## InGaZnO<sub>4</sub> (amorphous, low density, 5.53 g/cm³), O atom (bonded to 1 In, 1 Ga and 2 Zn; 3.29 Å from the defect) at interstitial H (charge +1; as a hydroxyl; nearest metals Zn at 2.3 Å, Ga at 2.4 Å, Zn at 2.8 Å, Zn at 2.9 Å and Zn at 3.1 Å)
r2SCAN results
remark: such values missed their lab check; a learned potential made the glass; the sign means little, as η is near 1
quadrupole coupling C_Q of ¹⁷O: 2.66 MHz
field-gradient asymmetry η: 0.94